Computed values

Q: What does r²SCAN with spin–orbit coupling give for Al4SbAs3 (P-43m)?
A: The Eg (r2SCAN+SOC) is 0.96 eV.

Q: What does r²SCAN+rVV10 give for C4H10N2O (P21/c)?
A: The per-atom electron population of the occupied C(2p) states is 2.8, the mean energy of the filled carbon 2p states measured from the valence band edge is -4.51 eV, the per-atom electron population of the occupied H(1s) states is 0.7, the mean energy of the filled hydrogen 1s states measured from the valence band edge is -5.37 eV, the per-atom electron population of the occupied O(2p) states is 4.8 and the mean energy of the filled oxygen 2p states measured from the valence band edge is -2.55 eV.

Task: estimate the r²SCAN+rVV10 result for Bi2AuBa4 (R-3m).
Answer: electric field gradient Vzz at Bi 0.59 ×10²¹ V/m², ηQ(Bi) 0.00, magnitude of CQ(Bi) 5.99 MHz and highest NQR transition frequency for Bi 0.999 MHz

Q: What does r²SCAN give for NiCo3Si8 (Pm-3m)?
A: The interband imaginary permittivity ε″ at 3 eV is 13 and the interband imaginary permittivity ε″ at 5 eV is 10.

Q: What does r²SCAN give for Ga3Pt2MgCa2 (Cm)?
A: The reflectivity for light of wavelength 450 nm is 50 %, the reflectivity for light of wavelength 550 nm is 49 %, the reflectivity for light of wavelength 633 nm is 58 % and the reflectivity for light of wavelength 650 nm is 61 %.

Task: estimate the r²SCAN+rVV10 result for Ba8Bi3Sb2 (Cmmm).
Answer: ħω_p 1.04 eV, Fermi-surface rms average of vF 2.97 ×10⁵ m/s, figure of merit ρ0λ 148 ×10⁻¹⁶ Ω m², minimum plasma energy ħω_p 0.98 eV, ωp,max 1.11 eV and ρλ along the most favorable axis 133 ×10⁻¹⁶ Ω m²

Q: What does r²SCAN+rVV10 give for CoLa3Te (Pnma)?
A: The per-atom electron population of the occupied La(5d) states is 2.3, the occupied La 5d band center relative to the Fermi level is -1.84 eV, the per-atom electron population of the occupied La(4f) states is 0.2, the occupied La 4f band center relative to the Fermi level is -1.61 eV, the per-atom electron population of the occupied Co(3d) states is 7.8 and the occupied Co 3d band center relative to the Fermi level is -1.87 eV.

Task: estimate the r²SCAN result for Pd6RhV2 (C2/m).
Answer: fractional change in magnetic moment per fractional change in volume 2.90 and bulk modulus B 185 GPa

Task: estimate the r²SCAN result for In2Zn2YLa (P-3m1).
Answer: electric field gradient Vzz at La -4.58 ×10²¹ V/m², ηQ(La) 0.00, magnitude of CQ(La) 22.8 MHz, highest NQR transition frequency for La 4.89 MHz, electric field gradient Vzz at Y -2.13 ×10²¹ V/m² and ηQ(Y) 0.00

Task: estimate the r²SCAN result for SnGe2O6 (C2/c).
Answer: electric field gradient Vzz at Sn -6.34 ×10²¹ V/m², ηQ(Sn) 0.54, electric field gradient Vzz at Ge 6.39 ×10²¹ V/m², ηQ(Ge) 0.48, magnitude of CQ(Ge) 30.3 MHz and highest NQR transition frequency for Ge 4.95 MHz

Q: What does r²SCAN give for V2Bi4O11 (P2/c)?
A: The per-atom electron population of the occupied O(2p) states is 4.9 and the mean energy of the filled oxygen 2p states measured from the valence band edge is -2.69 eV.

Q: What does r²SCAN+U give for VTi2O4 (Fdd2)?
A: The effective mass of electrons is 2.10 mₑ.

Q: What does r²SCAN give for La8Rh5Ir (I-4)?
A: The mean atoms-in-molecules (AIM) charge on La is 1.26 e, the mean atoms-in-molecules (AIM) charge on Rh is -1.64 e and the mean atoms-in-molecules (AIM) charge on Ir is -1.87 e.

Task: estimate the r²SCAN+rVV10 result for C4H3BF2LiNO4 (Pnma).
Answer: second-order elastic constant C44 11.9 GPa, second-order elastic constant C55 3.2 GPa and second-order elastic constant C66 6.1 GPa

Task: estimate the r²SCAN+rVV10 result for C9H11NO5 (P21).
Answer: second-order elastic constant C46 -2.9 GPa

Q: What does r²SCAN give for Fe2MgLa2 (Cmmm)?
A: The volume-normalized absorption cross section of a small nanosphere in water (400–700 nm) is 19 μm²/μm³ and the volume-normalized absorption cross section of a small nanosphere in water (700–1350 nm) is 5.1 μm²/μm³.

Q: What does r²SCAN give for InPt2Ge (Pmmn)?
A: The free-carrier plasma energy without interband screening is 6.70 eV, the minimum Drude plasma frequency over polarization directions is 5.55 eV, the lowest bulk plasmon energy is 13.59 eV, the localized surface plasmon resonance quality factor −ε1/ε2 at 633 nm is 0.68, the percentage of solar radiation absorbed by an opaque slab is 35 % and the visible light transmission (VLT) through a 10 nm film is 37 %.

Task: estimate the r²SCAN result for rubidium strontium phosphate (P21/m).
Answer: effective mass of electrons 0.49 mₑ

Task: estimate the r²SCAN result for MoMgRa2O6 (Fm-3m).
Answer: calculated direct gap Eg,dir with spin-orbit coupling included 2.56 eV

Task: estimate the r²SCAN+rVV10 result for ScCsP2SeS6 (C2).
Answer: energy above the convex hull 0.0 meV per atom, cohesive energy per atom 4.01 eV atom⁻¹ and ρ 2.92 g/cm^3

Task: estimate the r²SCAN result for Al3PdHf2 (P63/mmc).
Answer: real part ε1 of the complex permittivity for 633 nm light 2.0 and imaginary part of the dielectric function at 633 nm 20

Task: estimate the r²SCAN result for CaPdF5 (C2/c).
Answer: hole effective mass along [001] 0.52 mₑ and effective hole mass parallel to b 4.2 mₑ

Q: What does r²SCAN give for L12 Tl3Tb?
A: The formation enthalpy is -0.3 eV atom⁻¹.
As measured, it has a formation enthalpy of -34.08 kcal/mol (AuCu3 type, 298 K, DTA).

Q: What does r²SCAN give for GaRu4Ta3 (P4/mmm)?
A: The avg. Im ε_inter for λ from 800 to 2500 nm is 22.

Task: estimate the r²SCAN result for SnZn2PtBa (I4mm) (remark: metallic, and in good metals electrons carry most of the heat).
Answer: Pugh's ratio B/G 2.96, vl 3.45 km s⁻¹, shear wave velocity 1.66 km s⁻¹, Debye sound velocity vD 1.87 km s⁻¹, Debye temp. 195 K and κL,min 0.46 W/(m·K)

Task: estimate the r²SCAN+rVV10 result for Au2TeSe (Cm).
Answer: electric field gradient Vzz at Te -25.0 ×10²¹ V/m², ηQ(Te) 0.24, electric field gradient Vzz at Se -9.14 ×10²¹ V/m² and ηQ(Se) 0.41

Task: estimate the r²SCAN+rVV10 result for C3H10CdCl2O2S (Pna21).
Answer: energy above the convex hull 116 meV per atom, cohesive energy per atom 3.67 eV atom⁻¹ and ρ 2.22 g/cm^3

Q: What does r²SCAN+rVV10 give for GdBiO2Br2 (P4mm)?
A: The largest local spin moment inside an integration sphere is 6.86 μ_B.

Q: What does r²SCAN give for Sn3Rh4La2As (P-4m2)?
A: The interband imaginary permittivity ε″ at 3 eV is 9.5 and the interband imaginary permittivity ε″ at 5 eV is 7.5.

Q: What does r²SCAN give for TaCr3Ag2S8 (P2/m)?
A: The per-atom electron population of the occupied Ag(4d) states is 9.8, the mean energy of the filled silver 4d states measured from the valence band edge is -3.40 eV, the per-atom electron population of the occupied Cr(3d) states is 4.7, the mean energy of the filled chromium 3d states measured from the valence band edge is -2.28 eV, the per-atom electron population of the occupied Ta(5d) states is 3.5 and the per-atom electron population of the occupied S(3p) states is 4.7.

Q: What does r²SCAN give for Ca2Pd3PtGa4 (P-4m2)?
A: The Ca-3d N(EF) per eV per Ca atom is 0.42, the Pd-4d N(EF) per eV per Pd atom is 0.28, the Pt-5d N(EF) per eV per Pt atom is 0.28, the Ga-4s N(EF) per eV per Ga atom is 0.071 and the Ga-4p N(EF) per eV per Ga atom is 0.59.

Task: estimate the r²SCAN shifted to the HSE06 gap result for barium carbide (C2/c).
Answer: refractive index extrapolated to infinite wavelength 1.85, optical permittivity ε_opt 3.43, real refractive index (589 nm) 1.90, long-wavelength Δn 0.117, birefringence Δn at 589 nm 0.134 and Abbe number Vd 25